Formula, Space group, Functional, Result
LiBi4Sb4InTe14, P2/m, MACE-MPA-0+D3(BJ) (machine-learned potential), ΔH_f -0.25 eV per atom
epsilon-TiH2, I4/mmm, DFT (LDA), density of states within about 0.2 eV of the Fermi energy 0.434 states/eV per atom